crystal; space group; theory; remark; formation energy per atom [eV atom⁻¹]; experimental value
Cu3GeO4; I-42m; PBEsol; -; -0.82; -
TiCo7; Fm-3m; r2SCAN; doubtful; -0.08; -
HfGeO4; Pmmn; LAK; doubtful: it includes the strain energy of another functional's geometry; -2.65; -
AlSr2NbO6; P4/mmm; r2SCAN; -; -3.29; -
SrCu4Ge3; P4/mmm; HSE06; -; -0.18; -
VSn4S10; P-3m1; rVV10; -; -0.55; -
InAl2GaP3Sb; Ima2; PBEsol+D3(BJ); doubtful: it includes the strain energy of another functional's geometry; -0.23; -
Cu2O; P42/mnm; SevenNet-l3i5 (machine-learned potential); -; -0.18; Cu2O (Pn-3m): formation enthalpy -169 kJ/mol (298 K)